Computed values

formula  case  method  remark  result
amorphous indium gallium zinc oxide with an atomic ratio of In:Ga:Zn = 1:2:1  O atom (neighbours Ga at 1.91 Å (which has 4 O), Ga at 1.92 Å (4 O), In at 2.28 Å (5 O), In at 2.38 Å (6 O)), defect-free, quenched sample 5  r2SCAN  not checked against measurements; a learned potential made the glass  O 1s binding energy shift without final-state effects, relative to the O average in the defect-free film 0.80 eV
amorphous Ga-Zn oxide (Ga:Zn = 1:1)  O atom (bonded to 2 Ga and 2 Zn; 3.63 Å from the defect) at interstitial H (charge -1; as H on metal; nearest metals Zn at 1.7 Å, Zn at 1.7 Å, Ga at 2.6 Å, Ga at 3.0 Å and Zn at 3.4 Å)  r2SCAN  not checked against measurements; a learned potential made the glass; the structure isn't a minimum in HSE06; usually not the lowest form at this charge; without the cell's charged background, about 0.2 eV higher per unit of positive charge; with the core hole its sign may differ  O 1s binding energy shift without final-state effects, relative to the O average in the defect-free film 0.46 eV; initial-state oxygen 1s core-electron binding energy minus that of the same atom without the defect -0.08 eV
amorphous InZnO_x (In/Zn = 1/5)  O atom (bonded to 3 Zn; to 4 Zn without the defect; 2.07 Å from the defect) at interstitial H (charge -1; as a hydroxyl; nearest metals Zn at 2.4 Å, Zn at 2.4 Å, Zn at 2.5 Å, Zn at 2.6 Å and Zn at 2.6 Å)  r2SCAN  not checked against measurements; a learned potential made the glass; it may ionize in a larger cell; metals trap two of the electrons, and in HSE06 such forms are almost never as stable as charge +1; includes a lasting rearrangement of the glass; without the cell's charged background, about 0.2 eV higher per unit of positive charge; with the core hole its sign may differ  O 1s binding energy shift without final-state effects, relative to the O average in the defect-free film -0.51 eV; initial-state oxygen 1s core-electron binding energy minus that of the same atom without the defect 0.11 eV
amorphous indium gallium zinc oxide with an atomic ratio of In:Ga:Zn = 1:3:6  O atom (bonded to 4 Zn; 2.92 Å from the defect) at an O vacancy holding two H (charge +2; as one H on metal and a hydroxyl; the missing O was bonded to 2 Ga and 1 Zn; nearest metals Ga at 1.8 Å, Ga at 1.9 Å, Zn at 2.6 Å, Zn at 3.2 Å and Ga at 3.4 Å)  r2SCAN  not checked against measurements; a learned potential made the glass; without the cell's charged background, about 0.2 eV higher per unit of positive charge; with the core hole its sign may differ  O 1s binding energy shift without final-state effects, relative to the O average in the defect-free film -0.01 eV; initial-state oxygen 1s core-electron binding energy minus that of the same atom without the defect 0.17 eV
amorphous indium gallium zinc oxide with an atomic ratio of In:Ga:Zn = 1:4:1  O atom (bonded to 1 In, 2 Ga and 1 Zn; 2.57 Å from the defect) at an O vacancy holding one H (charge +1; as H on metal; the missing O was bonded to 1 In, 2 Ga and 1 Zn; nearest metals Ga at 1.8 Å, Zn at 2.1 Å, Ga at 2.3 Å, In at 2.4 Å and Ga at 3.5 Å)  r2SCAN  not checked against measurements; a learned potential made the glass; without the cell's charged background, about 0.2 eV higher per unit of positive charge; with the core hole its sign may differ  O 1s binding energy shift without final-state effects, relative to the O average in the defect-free film 0.83 eV; initial-state oxygen 1s core-electron binding energy minus that of the same atom without the defect 0.36 eV
amorphous Ga-Zn oxide (Ga:Zn = 1:5)  O atom (bonded to 4 Zn; 3.37 Å from the defect) at an O vacancy (charge +2; the missing O was bonded to 4 Zn; nearest metals Zn at 2.1 Å, Zn at 2.4 Å, Zn at 2.5 Å, Zn at 2.5 Å and Zn at 3.0 Å)  r2SCAN  not checked against measurements; a learned potential made the glass; without the cell's charged background, about 0.2 eV higher per unit of positive charge; with the core hole its sign may differ  O 1s binding energy shift without final-state effects, relative to the O average in the defect-free film 0.26 eV; initial-state oxygen 1s core-electron binding energy minus that of the same atom without the defect 0.18 eV
amorphous In2O3  O atom (bonded to 4 In; 3.77 Å from the defect) at an O vacancy holding two H (charge +2; as one H on metal and a hydroxyl; the missing O was bonded to 4 In; nearest metals In at 2.1 Å, In at 2.1 Å, In at 2.4 Å, In at 2.6 Å and In at 3.5 Å)  r2SCAN  not checked against measurements; a learned potential made the glass; without the cell's charged background, about 0.2 eV higher per unit of positive charge; with the core hole its sign may differ  O 1s binding energy shift without final-state effects, relative to the O average in the defect-free film -0.07 eV; initial-state oxygen 1s core-electron binding energy minus that of the same atom without the defect 0.07 eV
amorphous indium gallium zinc oxide with an atomic ratio of In:Ga:Zn = 2:3:1  O atom (bonded to 2 In and 2 Ga; 2.77 Å from the defect) at an O vacancy (charge +2; the missing O was bonded to 1 In and 2 Ga; nearest metals Ga at 2.4 Å, In at 2.5 Å, Ga at 3.4 Å, In at 3.4 Å and Ga at 3.4 Å)  r2SCAN  not checked against measurements; a learned potential made the glass; includes a lasting rearrangement of the glass; without the cell's charged background, about 0.2 eV higher per unit of positive charge; with the core hole its sign may differ  O 1s binding energy shift without final-state effects, relative to the O average in the defect-free film 0.16 eV; initial-state oxygen 1s core-electron binding energy minus that of the same atom without the defect 0.20 eV